DFT results

Task: estimate the DFT-r2SCAN result for Ti₆N₇ (Cm).
Answer: net magnetization 0.00 μB/atom

Q: What does DFT-r2SCAN give for HfMo₇N₁₂ (Cm)?
A: The formation energy is -0.64 eV/atom.